Calculated properties

formula  space group  theory  intraband plasma frequency [eV]  root-mean-square Fermi velocity [×10⁵ m/s]  resistivity–mean free path product (ρλ) [×10⁻¹⁶ Ω m²]  ħω_p,min [eV]  max. plasma freq. [eV]  ρλ along the most favorable axis [×10⁻¹⁶ Ω m²]
NiNbTe5  Cmcm  r2SCAN+rVV10  2.95  5.95  36.4  1.40  4.05  21.3
AuNb4Ta4  I4/mmm  r2SCAN meta-GGA  4.74  4.40  10.4  4.20  5.68  7.27
PuPaP2  R-3m  r2SCAN meta-GGA  2.11  2.52  30.4  2.09  2.15  30.3
Sr4Pd4Sn3  C2/c  r2SCAN meta-GGA  2.34  3.60  35.3  2.09  2.75  26.5